formula, symmetry, system, functional, DOS within ~0.4 eV of EF [states/eV per atom]
tetragonal PtNi₃Si₂ (platinum nickel silicide), "P4mm, No. 99", "neutral Si vacancy defect (next to 8 Ni and 1 Pt), 24-atom simulation cell", v2-sregTM, 0.485